With rev-vdW-DF2, we obtain for the reaction HCHO* → CH2* + O* on Rh(111) precovered with 1.3 hfac per nm² (1.57 nm² cell, hfac: hexafluoroacetylacetonate) (remark: this method missed its lab check on clean surfaces' barriers; any barrier to entering the layer is left out) an energy of the activated complex relative to the reactant in the gas phase of -0.10 eV.